Calculated properties

At the optPBE-vdW level, Al1 Se1 Zr3 (space group Cmcm, No. 63) shows an electronic DOS in a window of about ±0.4 eV centered on the Fermi energy of 0.610 states/eV per atom.
At the HSEsol level, Eu1 Fe2 P2 (space group I4/mmm, No. 139) shows an electronic DOS in a window of about ±0.4 eV centered on the Fermi energy of 0.362 states/eV per atom, a spin polarisation near the Fermi level of 29.03 % and a maximum atom-resolved spin moment of 6.868 μB.